Simulation summary

| Formula | Case | Functional | Remark | Result |
|---|---|---|---|---|
| Na/In co-substituted wurtzite ZnO with cation-site fractions of 4.17% Na and 4.17% In | cell and ions relaxed to zero stress, one Zn44Na2In2O48 SQS cell, single ferroelectric domain | r2SCAN+rVV10 | - | clamped-ion piezoelectric constant e33 -0.63 C/m2; ion-relaxation contribution to e33 2.05 C/m2; clamped-ion elastic stiffness constant c33 299 GPa |
| polar orthorhombic (Pca21) Hf0.5Zr0.5O2 with Ce on 9.38% of the cation sites | stress-free, one quasi-random Zr15Hf14Ce3O64 cell, single domain, axis 1 the long one and 3 along the polarization as counted from fluorite | r2SCAN+rVV10 | - | clamped-ion piezoelectric constant e33 0.64 C/m2; ion-relaxation contribution to e33 -2.28 C/m2; clamped-ion elastic stiffness constant c33 427 GPa |
| polar orthorhombic (Pca21) ZrO2 with Ca on 3.12% of the cation sites and compensating vacancies on 1.56% of the O sites | (001) film at -3% biaxial strain, one quasi-random Zr31CaO63 cell, single domain, axis 1 the long one and 3 along the polarization as counted from fluorite | r2SCAN+rVV10 | functionals disagree widely | clamped-ion piezoelectric constant e33 0.67 C/m2; ion-relaxation contribution to e33 -1.21 C/m2 |
| Zn/Si co-substituted wurtzite AlN with cation-site fractions of 16.7% Zn and 16.7% Si | (0001) monodomain film, in-plane biaxial strain -1%, a single quasi-random Al32Zn8Si8N48 configuration | r2SCAN+rVV10 | - | clamped-ion piezoelectric constant e33 -0.60 C/m2; ion-relaxation contribution to e33 1.63 C/m2; clamped-ion elastic stiffness constant c33 513 GPa |
| Sr/Hf co-substituted wurtzite AlN with cation-site fractions of 8.33% Sr and 8.33% Hf | cell and ions relaxed to zero stress, one Al40Sr4Hf4N48 SQS cell, single ferroelectric domain | r2SCAN+rVV10 | - | clamped-ion piezoelectric constant e33 -0.49 C/m2; ion-relaxation contribution to e33 1.97 C/m2; clamped-ion elastic stiffness constant c33 419 GPa |
| wurtzite ZnO with Mg on 50% of the cation sites | (0001) film at -3% biaxial strain, one quasi-random Zn24Mg24O48 cell, single domain | r2SCAN+rVV10 | - | clamped-ion piezoelectric constant e33 -0.47 C/m2; ion-relaxation contribution to e33 1.56 C/m2; clamped-ion elastic stiffness constant c33 334 GPa |
| polar orthorhombic (Pca21) Hf0.5Zr0.5O2 with La on 6.25% of the cation sites, Al on 6.25% of the cation sites and compensating vacancies on 3.12% of the O sites | stress-free, one quasi-random Hf14Zr14La2Al2O62 cell, single domain, axis 1 the long one and 3 along the polarization as counted from fluorite | r2SCAN+rVV10 | the polar phase is strongly distorted | clamped-ion piezoelectric constant e33 0.43 C/m2; ion-relaxation contribution to e33 -1.95 C/m2; clamped-ion elastic stiffness constant c33 432 GPa |
| Pca2₁ Hf0.5Zr0.5O2 with 6.25% Lu on cation sites, compensated by vacancies on 1.56% of O sites | (001) thin film under -2% epitaxial strain, equal biaxial, one Hf15Zr15Lu2O63 SQS supercell, single-domain, Cartesian 1 along the longest lattice vector of the polar cell, 3 along +P with fluorite as the zero of polarization | r2SCAN+rVV10 | - | clamped-ion piezoelectric constant e33 0.64 C/m2; ion-relaxation contribution to e33 -1.44 C/m2; clamped-ion elastic stiffness constant c33 452 GPa |